1. aqueous [Cu(NH3)3(H2O)]⁺, tetrahedral, singlet: B3LYP-D4/C-PCM with 12 explicit outer waters average Cu–NH3 bond length 2.071 Å, mean Cu–O(H2O) bond length 2.573 Å, number of hydrogen bonds accepted from the solute by outer-shell water molecules 3, number of hydrogen bonds accepted from outer-sphere water molecules 1